formula	theory	remark	result
Pm-3m AuZn(100) on Fm-3m SrO(100)	r2SCAN+rVV10	this method failed a lab check: work of separation	ideal work of separation 1.23 J/m2
trigonal PtSe2(0001)/rhombohedral InSe(0001)	r2SCAN+rVV10	this method failed a lab check: work of separation	ideal work of separation 0.245 J/m2
P4/nmm SrTiN2(001) on I-42m Cu2CdSnTe4(001)	r2SCAN+rVV10	-	ideal work of separation 0.698 J/m2; smallest cross-interface atomic separation 1.86 Å; interfacial dipole -1.51 eV
fcc Al(111)/rhombohedral Ti5Al2C3(0001), coincidence cell 2	r2SCAN+rVV10	-	ideal work of separation 3.64 J/m2; smallest cross-interface atomic separation 2.65 Å; contact potential difference V_CPD -0.791 eV
cubic GaP(100)/tetragonal ZrO2(001), coincidence cell 2	r2SCAN+rVV10	-	ideal work of separation 0.561 J/m2; smallest cross-interface atomic separation 1.94 Å; interfacial dipole 0.583 eV
post-perovskite CaPtO3(010)/orthorhombic Ca2SnO4(010)	r2SCAN+rVV10	-	ideal work of separation 2.21 J/m2; smallest cross-interface atomic separation 2.19 Å; interfacial dipole -2.01 eV
monoclinic ZrTe3(001)/orthorhombic Cu3Sn(001)	r2SCAN+rVV10	-	ideal work of separation 0.618 J/m2; smallest cross-interface atomic separation 2.81 Å; contact potential difference V_CPD 0.341 eV
P42/mnm SnO2(101) on R-3m RbDyO2(0001)	r2SCAN+rVV10	-	ideal work of separation 0.647 J/m2; smallest cross-interface atomic separation 2.96 Å; interfacial dipole 4.17 eV
zinc-blende ZnTe(110)/rock-salt MgO(100), coincidence cell 2	r2SCAN+rVV10	-	ideal work of separation 0.236 J/m2; smallest cross-interface atomic separation 3.39 Å; interfacial dipole 0.221 eV
hexagonal Re(10-10)/trigonal Er2O2Se(01-11), coincidence cell 3	r2SCAN+rVV10	this method failed a lab check: work of separation	ideal work of separation 1.51 J/m2
hexagonal Ti2AlC(0001)/hexagonal Hf5Al3N(0001)	r2SCAN+rVV10	-	ideal work of separation 4.06 J/m2; smallest cross-interface atomic separation 2.71 Å; contact potential difference V_CPD 0.259 eV
trigonal SrMg2As2(10-11)/tetragonal BaS3(101), coincidence cell 2	r2SCAN+rVV10	-	ideal work of separation 0.643 J/m2; smallest cross-interface atomic separation 2.29 Å; interfacial dipole 0.0302 eV
hexagonal Pr(0001)/hexagonal Zr(0001)	r2SCAN+rVV10	-	ideal work of separation 2.51 J/m2; smallest cross-interface atomic separation 3.14 Å; contact potential difference V_CPD -1.02 eV
antifluorite Na2O(111)/cubic BAs(111)A, coincidence cell 3	r2SCAN+rVV10	-	ideal work of separation 0.452 J/m2; smallest cross-interface atomic separation 2.91 Å; interfacial dipole -1.31 eV
YF3(001) covered by V(110)	r2SCAN+rVV10	this method failed a lab check: a work of adhesion's change between two substrates	ideal work of separation 1.13 J/m2; Wad (capped at 2γ_metal) 1.13 J/m2; contact angle θ 128 °
hexagonal WB2(10-12)/cubic TiN(100)	r2SCAN+rVV10	-	ideal work of separation 2.61 J/m2; smallest cross-interface atomic separation 2.07 Å; contact potential difference V_CPD 1.92 eV
Im-3m Li(110) on P-3m1 Ni2In3(0001), fit 3	r2SCAN+rVV10	-	ideal work of separation 2.01 J/m2; smallest cross-interface atomic separation 2.67 Å; contact potential difference V_CPD -1.02 eV
rhombohedral GeTe(11-20)/hexagonal BN(0001)	r2SCAN+rVV10	-	ideal work of separation 0.285 J/m2; smallest cross-interface atomic separation 3.52 Å; interfacial dipole 0.208 eV
tetragonal Ba4As2O(001)/rhombohedral NaYS2(10-14)	r2SCAN+rVV10	-	ideal work of separation 0.510 J/m2; smallest cross-interface atomic separation 3.02 Å; interfacial dipole -0.861 eV
cubic LaS(100)/tetragonal MoO2(100)	r2SCAN+rVV10	-	ideal work of separation 1.93 J/m2; smallest cross-interface atomic separation 2.17 Å; contact potential difference V_CPD -4.14 eV
pyrochlore Gd2Ti2O7(110)/cubic InP(110)	r2SCAN+rVV10	-	ideal work of separation 0.351 J/m2; smallest cross-interface atomic separation 1.65 Å; interfacial dipole -1.36 eV
tetragonal CuGaS2(110)/rock-salt MgO(100)	r2SCAN+rVV10	-	ideal work of separation 0.427 J/m2; smallest cross-interface atomic separation 1.92 Å; interfacial dipole 1.24 eV
hexagonal Dy(10-11)/cubic KHgF3(110)	r2SCAN+rVV10	this method failed a lab check: work of separation	ideal work of separation 6.98 J/m2
half-Heusler HoAuSn(110)/tetragonal CuGaS2(101)	r2SCAN+rVV10	-	ideal work of separation 1.36 J/m2; smallest cross-interface atomic separation 2.45 Å; interfacial dipole -0.831 eV
NiAs-type RhTe(10-11)/trigonal TiSe2(0001)	r2SCAN+rVV10	-	ideal work of separation 0.388 J/m2; smallest cross-interface atomic separation 2.47 Å; contact potential difference V_CPD -0.787 eV
P2/c ZnWO4(010) on P63/mmc InSe(0001)	r2SCAN+rVV10	-	ideal work of separation 0.300 J/m2; smallest cross-interface atomic separation 3.16 Å; interfacial dipole 0.0214 eV
cubic SiGe(110)/rhombohedral SbI3(01-12)	r2SCAN+rVV10	-	ideal work of separation 0.691 J/m2; smallest cross-interface atomic separation 2.47 Å; interfacial dipole -0.189 eV
Pnma Ca2GeO4(100) on Pnma Ca2SiO4(100)	r2SCAN+rVV10	-	ideal work of separation 2.38 J/m2; smallest cross-interface atomic separation 2.39 Å; interfacial dipole -0.130 eV
Fm-3m Au(111) on Fm-3m KH(100)	r2SCAN+rVV10	this method failed a lab check: work of separation	ideal work of separation 0.744 J/m2
hexagonal ZnO(0001)A/hexagonal WSe2(0001)	r2SCAN+rVV10	-	ideal work of separation 0.545 J/m2; smallest cross-interface atomic separation 2.76 Å; interfacial dipole 0.547 eV
CrB-type TaB(111)/orthorhombic NbB(111)	r2SCAN+rVV10	-	ideal work of separation 7.12 J/m2; smallest cross-interface atomic separation 1.89 Å; contact potential difference V_CPD 0.190 eV
tetragonal PtS(110)/cubic MnO(100)	r2SCAN+rVV10	-	ideal work of separation 1.09 J/m2; smallest cross-interface atomic separation 2.12 Å; interfacial dipole 2.01 eV